Simulation summary

| Crystal | Symmetry | Theory | Remark | Result | measured |
|---|---|---|---|---|---|
| tetragonal BaGa₆ | P4/mmm | PET-MAD-S 1.6 (machine-learned potential) | without LO-TO splitting | highest zone-center phonon 253 cm⁻¹ | - |
| Ge2Se3 | R-3m | HSE | - | calculated band gap 0.00 eV | Ge2Se3 (amorphous): optical gap 1.8 eV |
| orthorhombic FrCs₃Br₄Cl₄ | Amm2 | GGA-PBEsol | - | transverse speed of sound in a polycrystal 1.115 km/s; elastic Debye temperature 107.9 K | - |
| tetragonal GaAl₅P₆ | P4̄m2 | SCAN+rVV10 | - | calculated smallest direct gap 1.848 eV | - |